Calculated properties

SiGe5N8 (space group Pm), -3% biaxial strain in the (010) plane; PBE+D3(BJ); hole conductivity effective mass (directional harmonic mean) 1.274 m0
NaSb (space group P2$_1$/c), under biaxial strain of -2.4% in the (100) plane; r2SCAN+rVV10; hole conductivity effective mass (directional harmonic mean) 0.742 m0
LaHfNO2 (space group Pmma), at 3 GPa; PBEsol; hole conductivity effective mass (directional harmonic mean) 0.575 m0
Li$_7$TaO$_6$ (space group R3), under uniaxial strain of +0.75% in the [1$\bar{1}$00] direction; PBEsol; hole conductivity effective mass (directional harmonic mean) 1.143 m0; strain-induced change in total energy 0.146 meV/atom; uniaxial stress (+ tensile, − compressive) 0.932 GPa
alpha-CdSO4, (100)-plane biaxial strain: +3%; PBE (remark: doubtful); hole conductivity effective mass (directional harmonic mean) 6.121 m0
ordered Ba$_{0.5}$Sr$_{0.5}$ZrO$_3$ (space group Pmm2), under uniaxial strain of -1% in the [010] direction; PBEsol (remark: doubtful); hole conductivity effective mass (directional harmonic mean) 1.369 m0
In$_3$AlGa$_2$N$_6$ (space group P31m), ε = +3% along [0001], all other strain components zero; PBEsol; hole conductivity effective mass (directional harmonic mean) 0.167 m0; strain-induced change in total energy 11.41 meV/atom; uniaxial stress (+ tensile, − compressive) 9.063 GPa
CaSnO$_2$ (space group P4mm); rev-vdW-DF2 (remark: doubtful); hole conductivity effective mass (directional harmonic mean) 1.073 m0
KBiHf$_2$O$_6$ (space group Pmm2), under uniaxial strain of +3% in the [100] direction; r2SCAN (remark: doubtful); hole conductivity effective mass (directional harmonic mean) 1.701 m0
ordered InGa$_{0.5}$Al$_{0.5}$Se$_3$ (space group Cm); PBE; hole conductivity effective mass (directional harmonic mean) 0.921 m0
thenardite (Na2SO4) (space group Fddd); r2SCAN (remark: doubtful); hole conductivity effective mass (directional harmonic mean) 4.180 m0
ZnAl$_6$SiN$_8$ (space group Pm); PBEsol; hole conductivity effective mass (directional harmonic mean) 1.123 m0
NaLaTi2O6 (space group Amm2); AM05 (remark: doubtful); hole conductivity effective mass (directional harmonic mean) 1.333 m0
Tl$_2$As$_2$SnS$_6$ (space group P$\bar{3}$), under biaxial strain of +2.4% in the (0001) plane; r2SCAN (remark: doubtful); hole conductivity effective mass (directional harmonic mean) 0.763 m0
GaB$_4$N$_5$ (space group R3m), under biaxial strain of +1% in the (10$\bar{1}$0) plane; r2SCAN; hole conductivity effective mass (directional harmonic mean) 0.888 m0; strain-induced change in total energy 3.261 meV/atom; mean biaxial stress (tension positive) 7.964 GPa
ordered Al$_{0.5}$Ga$_{1.5}$O$_3$ (space group Cm), under biaxial strain of +2% in the (010) plane; TPSS; hole conductivity effective mass (directional harmonic mean) 3.382 m0